DFT results

Q: What does optB88-vdW//r2SCAN+rVV10 give for the reaction O-H* + MoO2Cl2 → O-MoO2Cl* + HCl at a full inhibitor layer of butanethiol (bound by BuSH + OH* → C4H9S* + H2O; 3.8 per nm²), less one molecule per cell, on hydroxylated monoclinic HfO2(-111), with 2.3 terminal OH and 2.3 bridging OH per nm² (1.31 nm² cell) (remark: not checked against measurements)?
A: The reaction energy (from the separated reactants to the separated products) is 0.01 eV.